Crystal & Space group & Method & Bulk modulus K [GPa] & expt. \\
\hline
Ag & Fm-3m & r2SCAN & 105 & bulk modulus 100.7 GPa (300 K) \\